We ran DFT (PBE) on InAlGaN3 (Cc) (remark: doubtful: it includes the strain energy of another functional's geometry) and found that its mixing energy relative to InAl2N3 and InGa2N3 in the Cmc21 structure is 1.625 meV per atom.